First-principles data

When Ba3MnO5 (I4/mcm) is calculated with r2SCAN+U, the electron mass parallel to the c-axis is 39 mₑ. When MnZrO3 (R3c) is calculated with r2SCAN+U, the atomic volume is 12.2 Å^3/atom.